DFT results

FrLuSe₂ [No. 166] was studied in r2SCAN meta-GGA, where its V/N equals 32.1 Å³ per atom.